Formula  Case  Functional  Spin moment inside the atomic spheres of the oxygen at 55.73 fs [μ_B]  Spin moment inside the atomic spheres of the oxygen at 69.08 fs [μ_B]
bare bixbyite Y2O3(111)  recoil ejection of O from the surface, kick along the outward normal to the O atom, which has 3 O-Y bonds to the surface and is outermost, 1.94 nm² cell at 0 K, one trajectory after a recoil of 10.19 eV  r2SCAN molecular dynamics  1.13  1.18